Simulation summary

SnGe2Sb6Te12, 2D slab
functional: DFT (PBEsol)
remark: doubtful: it includes the strain energy of another functional's geometry
alloy formation energy referenced to the corresponding GeSb2Te4 and SnSb2Te4 sheets: 3.046 meV/atom